{"formula": "Ag2F7InMg weberite", "xc": "r²SCAN", "average Bader charge of Ag [e]": 0.81, "average Bader charge of Mg [e]": 1.80, "average Bader charge of In [e]": 2.20, "average Bader charge of F [e]": -0.80}
{"formula": "C6H4CdN2O4S3", "sg": "P212121", "xc": "r2SCAN+rVV10", "average Bader charge of Cd [e]": 1.41, "average Bader charge of C [e]": 0.63, "average Bader charge of O [e]": -1.25, "average Bader charge of N [e]": -0.73, "average Bader charge of H [e]": 0.12, "average Bader charge of S [e]": 0.27}
{"formula": "Zr3IrCu2 intermetallic", "sg": "Cmmm", "xc": "r²SCAN", "average Bader charge of Zr [e]": 1.44, "average Bader charge of Ir [e]": -2.16, "average Bader charge of Cu [e]": -1.09}
{"formula": "copper manganese sulfide (Cu2MnS3)", "sg": "Fdd2", "xc": "r²SCAN", "average Bader charge of Cu [e]": 0.64, "average Bader charge of Mn [e]": 1.24, "average Bader charge of S [e]": -0.84}